CaRu2Ga3 (P6/mmm) by DFT-r2SCAN → volume 17.4 Å³ per atom
RbBaSrO6I (R3) by r2SCAN+D3(BJ) (remark: doubtful) → static dielectric constant 9.5
HgZnSTe (R3m) by r2SCAN+D3(BJ) → computed band gap 0.00 eV
Ba3SnO (Imma) by DFT-PBEsol → formation energy -1.50 eV per atom
TaVTi4Ga2 (I4/mmm, no. 139), +2% biaxial strain in the (001) plane, other dimensions held by PBEsol+DMFT → largest lasting moment of a d shell in the paramagnet 1.497 μB, largest instantaneous moment of a d shell 2.312 μB, mass enhancement of the quasiparticles 1.835
Pt2CuZn (Cmmm, no. 65) by DFT-HSE06 → lowest optical phonon at the zone centre (negative if imaginary) 44.39 cm⁻¹
ordered Sn0.9Si0.1 (R3m, no. 160), +1% biaxial strain in the (0001) plane by PET-MAD-S 1.6 (machine-learned potential) → lowest optical phonon at the zone centre (negative if imaginary) 27.56 cm⁻¹
Ga3Al2P2Bi3 (R3m, no. 160) by DFT-r2SCAN → volume 26.9 Å³ per atom
Sc3SbGa4O12 (P2, no. 3) by DFT-HSE06 → mean distance from Sc to its 6 nearest neighbours 2.156 Å, mean distance from Sb to its 6 nearest neighbours 2.308 Å
Cd2STe (P-4m2), +1.2% uniaxial strain along [100] by DFT-HSE06 → computed band gap 1.34 eV
Sr3CuAg2As3 (R32, no. 155), at 6 GPa by DFT-HSE06 → computed band gap 0.00 eV
SnMoS4 (Cm, no. 8) by rVV10 → formation energy -0.45 eV per atom
MgBeZn2O4 (P3m1, no. 156) by DFT-r2SCAN → mean electron effective mass 0.34 electron masses
TiPd7 (Fm-3m, no. 225), +3% biaxial strain in the (001) plane by DFT-r2SCAN → density 10.88 g/cm³, mean distance to the nearest neighbour 2.746 Å, shortest distance from Ti to its first shell of neighbours 2.746 Å, longest distance from Ti to its first shell of neighbours 2.843 Å, strain normal to the (001) plane -4.128 %
Y3ZnAl2 (P4/mmm) by DFT-r2SCAN → lattice constant a 3.556 Å, lattice constant c 10.99 Å, density 4.614 g/cm³, mean distance to the nearest neighbour 3.100 Å, mean distance from Al to its 8 nearest neighbours 3.129 Å
Cu2CdSnS2Te2 (Fmm2, no. 42) by DFT (LDA) → volume 24.3 Å³ per atom
In4BiSb3 (I4mm, no. 107), at 1 GPa by DFT-HSE06 → computed band gap 0.00 eV
TiW (P4/nmm, no. 129) by DFT-HSE06 → computed band gap 0.00 eV
Ni2AuGa (P4/mmm), +2.4% biaxial strain in the (001) plane by PET-OMat-S (machine-learned potential) → volume 13.5 Å³ per atom
MoMgZn2 (P4/mmm) by DFT-HSE06 → density of states within about 0.2 eV of the Fermi level 0.425 states/eV per atom, mean Fermi velocity 5.731 10⁵ m/s
Be2C3 (Pnnm, no. 58), +2.4% uniaxial strain along [010] by DFT-r2SCAN → longest distance from Be to its first shell of neighbours 2.375 Å, mean transverse strain -0.473 %
BaCaCdSb2 (Cmc21, no. 36) by DFT-PBEsol → formation energy -0.90 eV per atom
rhombohedral KNbO3, +1.5% uniaxial strain along [1-100] by DFT-PBEsol → static dielectric constant 66.0 [expt.: unstrained KNbO3 (Amm2): static permittivity 700 (293 K, approximate value)]
infinite-layer CaCuO2, +1% biaxial strain in the (100) plane by PET-OMAD-S (machine-learned potential) → lowest optical phonon at the zone centre (negative if imaginary) 116.2 cm⁻¹